DFT results

crystal  symmetry  case  theory  remark  result
hexagonal AuLaSb  P6_3/mmc, #194  Sn-on-Sb substitution (Sn_Sb), 1 in every 12 substituted  DFT (r2SCAN)  -  a-axis lattice constant 4.675 Å; unit cell dimension c 17.19 Å; ⟨d⟩ from the doped site to its 3 NNs 2.756 Å; volume change per atom -0.105 %
Sr2Ir2Si  C2/c  (010) surface, 9.2 Å film  vdW-DF-cx  -  DOS within ~0.2 eV of E_F 0.606 states/eV per atom
Ca2LaN2  R-3m  (11-20) surface, 5.5 Å film  hybrid DFT (HSE06)  doubtful: it includes the strain energy of another functional's geometry  specific surface energy 1.09 J m⁻²
monoclinic Ca3LaO12Ti4  Pm, #6  F-on-O substitution (F_O) (site 4 of 8), 1 in every 24 substituted  HISS  -  DOS within ~0.4 eV of E_F 0.202 states/eV per atom
ZnGeN2  I-42d  (110) surface, 9.6 Å film  SOGGA  doubtful: it includes the strain energy of another functional's geometry  specific surface energy 1.90 J m⁻²
tetragonal AgAu4Ni  P4/mmm, #123  neutral He interstitial (He_i), 24-atom cell, μ_i = μ_i(pure element)  r2SCAN+rVV10  -  defect formation enthalpy ΔH_f 3.66 eV
monoclinic Al4AsGaP4  Cm, #8  (0 1 0) surface plane, 5.8 Å thick film  hybrid DFT (HSE06)  -  mean nearest-neighbour distance 2.345 Å; slab thickness between the outermost nuclei 4.444 Å; separation of the closest pair of atoms 2.312 Å
tetragonal BeH2  I-42d, #122  (1 1 0) surface plane, 13.9 Å thick film  mTASK  -  valence band maximum below the vacuum level 8.70 eV